First-principles data

compound & system & functional & remark & result \\
\hline
InGaZnO$_{4}$ (amorphous, low density, 5.53 g/cm³) & O atom (bonded to 2 Ga and 1 Zn; 3.27 Å from the defect) at an O vacancy (charge +2; the missing O was bonded to 1 In and 2 Ga; nearest metals In at 2.1 Å, Ga at 2.6 Å, Ga at 2.6 Å, In at 3.3 Å and Zn at 3.4 Å) & LAK on r²SCAN geometries & such values missed their lab check; a learned potential made the glass & ¹⁷O quadrupole coupling constant (C_Q) 5.66 MHz \\
the reaction Ir(acac)(CO)2(g) + 19/2 O3(g) → Ir(s) + 3 CO2(g) + 4 CO(g) + 19/2 O2(g) + 7/2 H2O(g) & acac: acetylacetonate & rev-vdW-DF2 & this method missed its lab check, putting depositions too far uphill & ZPE-uncorrected reaction energy (electronic energies only) -28.29 eV; ΔG$_{rxn}$ (200 °C, each gas at 1 bar) -35.09 eV; ΔG$_{rxn}$ (300 °C, each gas at 1 bar) -36.48 eV; ΔG$_{rxn}$ (400 °C, each gas at 1 bar) -37.84 eV \\